## 2H-MoTe2 (space group P63/mmc), Be on Mo's site
DD-RSH-CAM results
remark: not converged with the cell's size
ZPL (e⁻ capture at q = 0): 0.70 eV
Franck–Condon relaxation energy on electron trapping by the 0 charge state: 0.05 eV
emission peak energy for radiative electron capture in charge state 0: 0.65 eV
emission FWHM at 300 K for electron capture in charge state 0: 0.12 eV